First-principles data

At the DD-PBE0 on HSE06 geometries level, Al substituting for In neighboring Al substituting for In in bixbyite diindium trioxide (space group Ia-3) (charge +1, spin 1/2, on the In site with 6 O at a mean 2.18 Å and the In site with 6 O at a mean 2.19 Å, about C1 symmetry, nucleus: In with 6 O at 2.11 to 2.32 Å, 2.32 Å from the atom with the most spin) (remark: the isotropic part lacks core polarization) shows a ¹¹⁵In isotropic hyperfine constant of -238 MHz and a ¹¹⁵In dipolar hyperfine coupling T (A∥ = A_iso + 2T) of -6.20 MHz. At the PBEsol on HSE06 geometries level, interstitial N in InGaZnO4 (space group P2/m) (Ga and Zn ordered in rows, charge 0, spin 1/2, about Cs symmetry, nucleus: In with 6 O at 2.11 to 2.26 Å, 2.93 Å from the atom with the most spin, mean of 2 alike) (remark: the isotropic part lacks core polarization) shows a ¹¹⁵In isotropic hyperfine constant of 176 MHz and a ¹¹⁵In dipolar hyperfine coupling T (A∥ = A_iso + 2T) of 9.59 MHz. According to PBEsol on HSE06 geometries, a P-on-In antisite defect neighboring a P-on-In antisite defect in zinc-blende indium monophosphide (space group F-43m) (charge -1, spin 1/2, about C1 symmetry, nucleus: In with 4 P at 2.56 to 2.57 Å, 4.45 Å from the atom with the most spin) (remark: this charge is never the stable one; the isotropic part lacks core polarization) has a ¹¹⁵In isotropic hyperfine constant of 109 MHz and a ¹¹⁵In dipolar hyperfine coupling T (A∥ = A_iso + 2T) of 7.50 MHz.